First-principles data

formula  symmetry  case  theory  remark  result
cubic Mo$_{6}$PbSn  Pm$\bar{3}$  biaxially strained by -1.5% in the (001) plane  PET-OMAD-S (machine-learned potential)  -  strain energy 11.43 meV/atom; mean in-plane stress σ$_{∥}$ (positive = tensile) -7.588 GPa
tetragonal ordered Cd$_{0.5}$Zn$_{0.5}$S  P$\bar{4}$m2  biaxially strained by -0.8% in the (110) plane  vdW-DF-cx  -  strain energy 0.599 meV/atom; mean in-plane stress σ$_{∥}$ (positive = tensile) -0.506 GPa
monoclinic ordered Ge$_{6.5}$Si$_{0.5}$C  Cm  under uniaxial strain of -3% in the [001] direction, other dimensions fixed  DFT-PBEsol  -  strain energy 8.927 meV/atom; axial stress under uniaxial loading (tensile positive) -5.048 GPa
YLuAu6  Pmm2  +1.5% uniaxial strain along [001]  PET-OMat-S (machine-learned potential)  -  strain energy 1.376 meV/atom; axial stress under uniaxial loading (tensile positive) 1.416 GPa
hexagonal Gd2O3  P-3m1  +1.5% biaxial strain in the (10-10) plane, other dimensions held  MACE-MPA-0 (machine-learned potential)  -  strain energy 5.733 meV/atom; mean in-plane stress σ$_{∥}$ (positive = tensile) 4.097 GPa
Cu2Sb-type AlGeMn  P4/nmm  -0.5% strain applied along the [100] axis  DFT-HSE06  doubtful  strain energy 0.127 meV/atom; axial stress under uniaxial loading (tensile positive) -0.628 GPa
orthorhombic MoNb$_{2}$O$_{8}$  Cmm2  -3.6% strain applied along the [010] axis  DFT-r2SCAN  -  strain energy 17.28 meV/atom; axial stress under uniaxial loading (tensile positive) -10.51 GPa
tetragonal CFe$_{2}$RuZn  P4/mmm  +3.6% strain applied along the [001] axis  MACE-MPA-0 (machine-learned potential)  -  strain energy 14.76 meV/atom; axial stress under uniaxial loading (tensile positive) 10.95 GPa
BeSn2ZnTe4  C2/m  -2% biaxial strain in the (001) plane  MACE-MPA-0 (machine-learned potential)  -  strain energy 4.585 meV/atom; mean in-plane stress σ$_{∥}$ (positive = tensile) -1.360 GPa
SnGeBi4Se8  -  sheet, +1% biaxial strain in its plane  rev-vdW-DF2  -  strain energy 1.276 meV/atom; avg. in-plane σ$_{2D}$ (tension > 0) 1.067 N/m
Sr2TaNO3  Immm  +3% biaxial strain in the (001) plane, other dimensions held  DFT-PBEsol  doubtful: two programs disagree under PBEsol  strain energy 26.49 meV/atom
tetragonal AsTa  I4$_{1}$md  [110], [001] shear strain component = +3.6%  HSEsol  -  strain energy 6.275 meV/atom; stress in shear 3.570 GPa
tetragonal ordered Hf$_{0.2}$Zr$_{0.8}$Zn  P4/mmm  +1.6% strain applied along the [100] axis  PET-OMat-S (machine-learned potential)  -  strain energy 0.670 meV/atom; axial stress under uniaxial loading (tensile positive) 0.714 GPa
27H-SiC  P3m1  +1% biaxial strain in the (0001) plane, other dimensions held  Tersoff (force field)  -  strain energy 3.756 meV/atom; mean in-plane stress σ$_{∥}$ (positive = tensile) 6.018 GPa
monoclinic ordered Cs$_{0.5}$K$_{0.5}$IO$_{3}$  Pm  +1.5% equibiaxial strain in (001), other strain components zero  MACE-MPA-0+D3(BJ) (machine-learned potential)  -  strain energy 1.770 meV/atom; mean in-plane stress σ$_{∥}$ (positive = tensile) 0.931 GPa
Ir5GaAl4  P4/mmm  +1.5% shear strain between [110] and [001]  CHGNet 0.3.0 (machine-learned potential)  -  strain energy 0.711 meV/atom; stress in shear 1.054 GPa